DFT-r2SCAN gives Sr4Zn3Al (Pmm2) an elastic modulus c44 of 17.5 GPa, an elastic modulus c55 of 10.4 GPa and an elastic modulus c66 of 14.3 GPa. r2SCAN+rVV10 predicts that KZnSb (P6_3/mmc) has an elastic modulus c11 of 95.8 GPa, an elastic modulus c12 of 27.6 GPa, an elastic modulus c13 of 9.3 GPa, an elastic modulus c33 of 33.0 GPa and an elastic modulus c44 of 14.7 GPa. DFT-r2SCAN gives baghdadite (Ca3ZrSi2O9) an elastic modulus c46 of -0.1 GPa. r2SCAN+U gives CaCoO3 (P-1) an elastic modulus c45 of 4.5 GPa, an elastic modulus c46 of 6.3 GPa and an elastic modulus c56 of 1.3 GPa.